First-principles data

Q: What does HSE06 hybrid DFT give for Si on C's site near the interface of nitrided SiO2 on the polar faces of 4H-SiC (0.7 Å into the 4H-SiC from interface 1, the Si face, (0001), of 4H-SiC against nitrided SiO2, at a site bonded to 4 Si) (remark: one site in one model; a metastable level; includes a wider rearrangement of the stack; its rebonding leaves an atom further out short of a bond; not converged with the cell's size; this method missed its lab check)?
A: The E$_t$ − E$_v$ (+4/+3), 4H-SiC is 0.40 eV, the +4/+3 ionization level below the CBM of 4H-SiC is 2.73 eV, the thermodynamic transition level ε(+4/+3) relative to the valence band maximum of amorphous SiO$_2$ is 2.96 eV and the (+4/+3) charge transition level below the CBM of amorphous SiO$_2$ is 4.51 eV.